Computed values

## Ba4P2O(1 1 0) (No. 64), 16.2 Å film
vdW-DF-C09 results
VBM depth below vacuum: 1.81 eV

## Hg5BiTe6 (P1), close pair
GGA-PBEsol results
defect pairing energy (negative when pairing is favourable): -0.384 eV

## Co3Pd2 (No. 187)
HSE results
remark: doubtful: it includes the strain energy of another functional's geometry
enthalpy of formation: -0.07 eV/atom

## AgInTiS3 (Cmcm)
r²SCAN results
remark: doubtful: the gap is so narrow that the bands may be crossed or inverted
calculated smallest valence-to-conduction band gap at the same k-point: 0.072 eV

## Hf4Sb2AsP(11-20) (No. 164), 3.8 Å film
HSE results
calculated band-gap energy: 0.00 eV

## Fe6CoPt2Ni (No. 99)
GGA-PBEsol results
enthalpy of formation: -0.05 eV/atom

## Mg2SbPO6 (No. 63)
GGA-PBEsol results
enthalpy of formation: -2.42 eV/atom

## Pt2CuZn (I4/mmm), (100) surface, 9.9 Å film
r²SCAN results
surface energy per unit area: 1.86 J m⁻²

## hexagonal tungsten mononitride (No. 187), As_W center, 1 in 18
r²SCAN+rVV10 results
electronic DOS in a window of about ±0.4 eV centered on the Fermi energy: 0.468 states/eV per atom

## Sn2Ge3SeTe4 (Cm), neutral Ge vacancy (site 3 of 3), 30-atom cell, from the pure elements
rev-vdW-DF2 results
remark: doubtful: it includes the strain energy of another functional's geometry
E_form: 0.59 eV

## Ni2HfGe2(1 0 0) (No. 139), 5.7 Å film
HISS results
remark: doubtful: it includes the strain energy of another functional's geometry
surface energy per unit area: 2.13 J m⁻²

## Sr5O4(1 0 1) (No. 87), 8.8 Å film
mTASK results
work function φ: 2.41 eV

## LaIn2BiSe4 (No. 10)
PET-OMat-S (machine-learned potential) results
mean atomic volume: 31.0 Å³/atom

## rutile vanadium dioxide(1 0 0) (No. 136), 9.1 Å film
PBEsol+U results
electronic DOS in a window of about ±0.2 eV centered on the Fermi energy: 0.252 states/eV per atom
degree of spin polarisation around EF: 100 %
highest spin magnetic moment among all atomic sites: 1.466 Bohr magnetons

## niobium diselenide (NbSe2) (No. 194), Br_Se center (site 2 of 2), 1 in 32
HSE06+D3(BJ) results
remark: doubtful: the cells may differ in a second way, such as a distortion that only some of them made, so their differences needn't come from the stated change
substitutional energy: -0.79 eV

## TaNbC2 (P2/m), neutral Nb vacancy (site 2 of 2), 24-atom cell, from the pure elements
PET-OMat-S (machine-learned potential) results
E_form: 3.85 eV

## La3Bi2Te(1 0 0) (No. 71), 9.2 Å film
r²SCAN results
work function φ: 3.14 eV

## Ru6CoAg (No. 123), neutral V_Co center, 32-atom cell, from the pure elements
GGA-PBEsol results
E_form: 3.23 eV

## Rh3Al4(0001) (No. 166), 13.4 Å film
SevenNet-l3i5 (machine-learned potential) results
surface energy per unit area: 1.34 J m⁻²

## sodium nitride (Na3N) (No. 221), O_N center, 1 in 8
r²SCAN results
substitutional energy: -4.57 eV

## ScV4Ru5(1 1 0) (No. 123), 4.2 Å film
HSE results
work function φ: 4.38 eV

## Ge2TiSiO8 (No. 47)
RPA@r²SCAN results
E_mix (ref. GeSiO4 and GeTiO4, both Pmmm): 19.41 meV atom⁻¹

## Ir2Zn2Ga (No. 127), In_Zn center, 1 in 12
GGA-PBEsol results
electronic DOS in a window of about ±0.4 eV centered on the Fermi energy: 0.316 states/eV per atom

## BaSr7Pb2Te10 (No. 38)
PET-MAD-S 1.6 (machine-learned potential) results
highest phonon frequency at q = 0 for the cell used in the calculation: 142.1 1/cm
E_mix (ref. Sr4PbTe5 and Ba4PbTe5, both I4/mmm): 6.037 meV atom⁻¹